DFT results

Within DFT (PBEsol), TiMn₂Ga₅ [I4/mmm] is found to have a D(E) averaged from about 0.2 eV below to about 0.2 eV above EF of 0.427 states/eV per atom, a near-EF spin polarization of -3.18 %, a G_Hill of 78.83 GPa, an isotropic Young's modulus in the Voigt–Reuss–Hill (VRH) scheme of 196.6 GPa, an elastic stiffness coefficient c11 of 220.1 GPa and an elastic stiffness coefficient c12 of 96.15 GPa.

The (100) face of CdZn₂O₃ [I4̄m2] (6.6 Å thick film) was studied in HSE06 hybrid DFT, where its ionisation energy equals 6.42 eV.

The (010) surface of Fe2PtNi4 [Cm] (3.9 Å film) was studied in r2SCAN meta-GGA, where its D(E) averaged from about 0.2 eV below to about 0.2 eV above EF equals 0.644 states/eV per atom, its near-EF spin polarization equals -54.72 % and its highest spin magnetic moment among all atomic sites equals 3.289 μB.

Within HSE06 hybrid DFT, PbCdSn₂Te₂Se₂ [Pmmm] is found to have a computed E_gap of 0.00 eV.

Co₆Hf₂ZrSi₆ [C2/m] was studied in r2SCAN meta-GGA, where its D(E) averaged from about 0.4 eV below to about 0.4 eV above EF equals 0.482 states/eV per atom.

Within PBEsol+DMFT, scandium vanadate [Cmcm] is found to have a largest long-lived d-shell local moment in the paramagnetic state of 0.017 μB and a max. d-shell μ_inst of 1.472 μB.

The (100) face of YRh₂Zn₂ [P4/mbm] (18.0 Å thick film) was studied in r²SCAN-L, where its D(E) averaged from about 0.2 eV below to about 0.2 eV above EF equals 0.391 states/eV per atom.

Within DFT (PBEsol), the (010) face of Sc₅Sb₄Se [Immm] (8.6 Å thick film) (remark: doubtful) is found to have a D(E) averaged from about 0.2 eV below to about 0.2 eV above EF of 0.323 states/eV per atom.

A neutral F interstitial in HfPtS2Se2 [P3m1] (24-atom cell) was studied in r2SCAN meta-GGA, where its computed largest energy gap near the Fermi level equals 1.147 eV and its computed HOMO-LUMO gap equals 0.000 eV.

The (010) face of MoInO₄ [Cmmm] (6.8 Å thick film) was studied in DFT (PBEsol) (remark: doubtful: the cell isn't fully relaxed), where its net magnetic moment μ equals 0.11 μB/atom.

V_Ba (q = 0) in BaAuZn₂Ge [I4mm] (25-atom supercell) was studied in HSE12, where its D(E) averaged from about 0.4 eV below to about 0.4 eV above EF equals 0.305 states/eV per atom.

Within r²SCAN+D3(BJ), the (100) face of Cs₂IrFCl₅ [I4mm] (14.2 Å thick film) is found to have an ionisation energy of 6.16 eV.

Within r²SCAN+rVV10+SOC, Si_Pb in β-lead(II) oxide (1/16 substitution) (remark: doubtful: it includes the strain energy of another functional's geometry) is found to have an energy of substitution of -1.27 eV.

Within SevenNet-0 (machine-learned potential), Sc6GeS5 [C2/m] is found to have a formation energy from the elements of -1.73 eV atom⁻¹.

The (10-10) surface of ZrPtSi [P63mc] (14.6 Å film) was studied in HSE06 hybrid DFT, where its computed E_gap equals 0.00 eV.

Cl_P in Nb₄InC₂P [P6̄m2] (1/4 substitution) was studied in rVV10, where its energy of substitution equals 1.07 eV.